Al1 Mn3 Y2 (10-17) surface in R-3m, no. 166 / DFT-r2SCAN / surface energy: 1.4 J/m²
NiO in P63/mmc / r²SCAN+U / largest altermagnetic splitting: 0.17 eV / mean altermagnetic splitting: 0.023 eV / lead of the best altermagnetic order over the best other: 11.2 meV per magnetic atom
ZnSeF6 in P63mc / r²SCAN+rVV10 / formation energy: -2.0 eV per atom
As1 O6 V2 in P212121, no. 19 / r²SCAN+U / density: 4.55 g/cm³ / energy above competing phases: -10 meV/atom
B1 Ru4 in P63/mmc, no. 194 / DFT-r2SCAN / volume: 12 Å³ per atom
Bi2 Ir1 O5 in P1, no. 1 / r²SCAN+rVV10 / density: 10.37 g/cm³ / energy above competing phases: 73 meV/atom / cohesive energy: 4.52 eV/atom / states at Fermi level: 0.19 per eV per atom
Al1 Au1 in P213, no. 198 / DFT-r2SCAN / volume: 17 Å³ per atom
PBrCl4 in P4/nmm, (221) surface / r²SCAN+rVV10 / surface energy: 0.2 J/m²